Computed values

Q: What does DFT (PBEsol) give for Rb4H4TeSSe2 (Cm) (remark: without LO-TO splitting)?
A: The top optical phonon is 2501 cm-1.

Task: estimate the EAM (force field) result for Al₅Co (P4/mmm) (remark: without LO-TO splitting).
Answer: top optical phonon 297 cm-1

Task: estimate the DFT (PBEsol) result for BaO₅Sr₄ (C2/m) (remark: without LO-TO splitting).
Answer: top optical phonon 403 cm-1

Task: estimate the r²SCAN+D3(BJ) result for TaSn3S4Se4 (P3m1) (remark: without LO-TO splitting).
Answer: top optical phonon 355 cm-1